{"formula": "monoclinic HfO2", "sg": "P21/c", "case": "Sr on Hf's site next to interstitial Li, net spin 1 μB at charge 0 and 0 μB at charge -1, in a metastable form at charge -1", "xc": "r²SCAN", "remark": "one charge is never the lowest (negative U); such energies were too low in their lab check", "vertical emission energy for radiative capture of an electron by the defect in charge state 0 [eV]": 2.81}